When gaseous IrCl2Br2⁺ (singlet, cation of: dibromodichloroiridium) is calculated with B2GP-PLYP-D3(BJ)//ωB97X-D3(BJ), the singlet–triplet electronic energy gap (E$_{T}$ − E$_{S}$) is 0.42 eV.

When gaseous LaH (name: lanthanum monohydride) is calculated with r2SCAN-D4//ωB97X-D3(BJ), the singlet–triplet electronic energy gap (E$_{T}$ − E$_{S}$) is 0.00 eV.

When gaseous HfCpH (name: (cyclopentadienyl)hydridohafnium) is calculated with r2SCAN-D4//ωB97X-D3(BJ) (remark: a ground state's spin is unsure; a structure keeps a stray imaginary mode), the singlet–triplet electronic energy gap (E$_{T}$ − E$_{S}$) is -0.05 eV.

When gaseous LaBr2⁻ (singlet, anion of: lanthanum dibromide) is calculated with r2SCAN-D4//ωB97X-D3(BJ), the singlet–triplet electronic energy gap (E$_{T}$ − E$_{S}$) is 0.10 eV.

When gaseous ScI2⁻ (singlet, anion of: scandium diiodide) is calculated with ωB97M-V//ωB97X-D3(BJ) (remark: spin-contaminated), the singlet–triplet electronic energy gap (E$_{T}$ − E$_{S}$) is 0.29 eV.

When gaseous BO⁺ (singlet, cation of: boron monoxide) is calculated with PBE0-D3(BJ)//ωB97X-D3(BJ), the singlet–triplet electronic energy gap (E$_{T}$ − E$_{S}$) is 0.17 eV.

We ran B2GP-PLYP-D3(BJ)//ωB97X-D3(BJ) on gaseous HfHF2⁻ (singlet, anion of: difluorohydridohafnium) and found that its singlet–triplet electronic energy gap (E$_{T}$ − E$_{S}$) is 0.64 eV.

When gaseous MoBr(CO)4⁺ (singlet, cation of: bromotetracarbonylmolybdenum) is calculated with PBE0-D3(BJ)//ωB97X-D3(BJ) (remark: a ground state's spin is unsure), the singlet–triplet electronic energy gap (E$_{T}$ − E$_{S}$) is 0.21 eV.

When gaseous Ir(C2H4)(CO)⁺ (singlet, cation of: carbonyl(ethylene)iridium) is calculated with ωB97M-V//ωB97X-D3(BJ), the singlet–triplet electronic energy gap (E$_{T}$ − E$_{S}$) is 0.25 eV.

When gaseous Zr(NH2)2(NMe2)⁻ (singlet, anion of: diamido(dimethylamido)zirconium) is calculated with B2GP-PLYP-D3(BJ)//ωB97X-D3(BJ), the singlet–triplet electronic energy gap (E$_{T}$ − E$_{S}$) is 0.72 eV.

We ran B2GP-PLYP-D3(BJ)//ωB97X-D3(BJ) on gaseous ReS3⁺ (singlet, cation of: rhenium trisulfide) and found that its singlet–triplet electronic energy gap (E$_{T}$ − E$_{S}$) is 0.58 eV.

We ran B2GP-PLYP-D3(BJ)//ωB97X-D3(BJ) on gaseous Rh(OAc)2⁻ (singlet, anion of: bis(acetato)rhodium) and found that its singlet–triplet electronic energy gap (E$_{T}$ − E$_{S}$) is 0.29 eV.

We ran PBE0-D3(BJ)//ωB97X-D3(BJ) on gaseous Ta(NMe2)2⁺ (singlet, cation of: bis(dimethylamido)tantalum) (remark: a ground state's spin is unsure) and found that its singlet–triplet electronic energy gap (E$_{T}$ − E$_{S}$) is -0.03 eV.

When gaseous IrHCl3⁻ (singlet, anion of: trichlorohydridoiridium) is calculated with B2GP-PLYP-D3(BJ)//ωB97X-D3(BJ), the singlet–triplet electronic energy gap (E$_{T}$ − E$_{S}$) is 0.29 eV.

We ran r2SCAN-D4//ωB97X-D3(BJ) on gaseous TaF2(NH2) (name: amidodifluorotantalum) and found that its singlet–triplet electronic energy gap (E$_{T}$ − E$_{S}$) is 0.12 eV.

When gaseous HfCl⁺ (singlet, cation of: hafnium monochloride) is calculated with B2GP-PLYP-D3(BJ)//ωB97X-D3(BJ), the singlet–triplet electronic energy gap (E$_{T}$ − E$_{S}$) is 0.21 eV.

When gaseous WSF3⁻ (singlet, anion of: trifluorosulfidotungsten) is calculated with r2SCAN-D4//ωB97X-D3(BJ), the singlet–triplet electronic energy gap (E$_{T}$ − E$_{S}$) is 0.19 eV.

When gaseous Rh(hfac)(C2H4) (name: (ethylene)(hexafluoroacetylacetonato)rhodium) is calculated with ωB97M-V//ωB97X-D3(BJ), the singlet–triplet electronic energy gap (E$_{T}$ − E$_{S}$) is 0.32 eV.

When gaseous CMe2 (name: dimethylcarbon) is calculated with PBE0-D3(BJ)//ωB97X-D3(BJ) (remark: a ground state's spin is unsure), the singlet–triplet electronic energy gap (E$_{T}$ − E$_{S}$) is -0.16 eV.

We ran ωB97M-V//ωB97X-D3(BJ) on gaseous RuI4 (name: ruthenium tetraiodide) and found that its singlet–triplet electronic energy gap (E$_{T}$ − E$_{S}$) is 0.32 eV and its quintet energy relative to the singlet without ZPE or thermal corrections is 0.43 eV.

When gaseous WSF2 (name: difluorosulfidotungsten) is calculated with r2SCAN-D4//ωB97X-D3(BJ), the singlet–triplet electronic energy gap (E$_{T}$ − E$_{S}$) is 0.19 eV.

We ran PBE0-D3(BJ)//ωB97X-D3(BJ) on gaseous Se(vinyl)⁺ (singlet, rearranged, cation of: vinylselenium) (remark: a ground state's spin is unsure) and found that its singlet–triplet electronic energy gap (E$_{T}$ − E$_{S}$) is 0.12 eV.

We ran B2GP-PLYP-D3(BJ)//ωB97X-D3(BJ) on gaseous ZrCl2(OMe)⁻ (singlet, anion of: dichloro(methoxo)zirconium) and found that its singlet–triplet electronic energy gap (E$_{T}$ − E$_{S}$) is 0.32 eV.

We ran B2GP-PLYP-D3(BJ)//ωB97X-D3(BJ) on gaseous MoO2(NEtMe)⁻ (singlet, anion of: (ethylmethylamido)dioxomolybdenum) and found that its singlet–triplet electronic energy gap (E$_{T}$ − E$_{S}$) is 0.46 eV.

We ran ωB97M-V//ωB97X-D3(BJ) on gaseous Mo(NtBu)(NH2)2 (name: diamido(tert-butylimido)molybdenum) (remark: a ground state's spin is unsure) and found that its singlet–triplet electronic energy gap (E$_{T}$ − E$_{S}$) is 0.01 eV.

When gaseous CI2 (name: diiodomethylene) is calculated with B2GP-PLYP-D3(BJ)//ωB97X-D3(BJ), the singlet–triplet electronic energy gap (E$_{T}$ − E$_{S}$) is 0.33 eV.

When gaseous PtO(OH)⁺ (singlet, cation of: hydroxooxoplatinum) is calculated with PBE0-D3(BJ)//ωB97X-D3(BJ) (remark: the triplet is spin-contaminated, so the true gap may differ much), the singlet–triplet electronic energy gap (E$_{T}$ − E$_{S}$) is 0.21 eV.

We ran r2SCAN-D4//ωB97X-D3(BJ) on gaseous HfI⁺ (singlet, cation of: hafnium monoiodide) and found that its singlet–triplet electronic energy gap (E$_{T}$ − E$_{S}$) is 0.06 eV.

We ran B2GP-PLYP-D3(BJ)//ωB97X-D3(BJ) on gaseous Ta(NH2)4⁻ (singlet, anion of: tetraamidotantalum) (remark: the ion is at best metastable) and found that its singlet–triplet electronic energy gap (E$_{T}$ − E$_{S}$) is 0.50 eV.

When gaseous RhO2⁻ (singlet, anion of: rhodium dioxide) is calculated with ωB97M-V//ωB97X-D3(BJ), the singlet–triplet electronic energy gap (E$_{T}$ − E$_{S}$) is 0.28 eV.

We ran r2SCAN-D4//ωB97X-D3(BJ) on gaseous ZrCl3⁻ (singlet, anion of: zirconium trichloride) (remark: a ground state's spin is unsure) and found that its singlet–triplet electronic energy gap (E$_{T}$ − E$_{S}$) is 0.00 eV.

We ran PBE0-D3(BJ)//ωB97X-D3(BJ) on gaseous Rh(PF3)2⁺ (singlet, cation of: bis(trifluorophosphine)rhodium) and found that its singlet–triplet electronic energy gap (E$_{T}$ − E$_{S}$) is 0.48 eV.